{"compound": "Si diffusion along the Σ11 (332)[1-10] symmetric tilt grain boundary in fcc Al", "method": "PBEsol", "remark": "the same calculation in r2SCAN missed its lab check", "energy barrier for migration along [1-10] of the pair formed by Si on an Al site and an Al vacancy [eV]": 0.59, "energy barrier for migration along [11-3] of the pair formed by Si on an Al site and an Al vacancy [eV]": 0.76, "Si interstitial(cy) migration barrier along [1-10] [eV]": 0.46, "Si interstitial(cy) migration barrier along [11-3] [eV]": 1.16}